First-principles data

Compound	Space group	System	Method	Volume per atom [Å^3/atom]
tetragonal carbon ditelluride	P4_2/mnm	2 GPa	PBEsol+D3(BJ)	25.4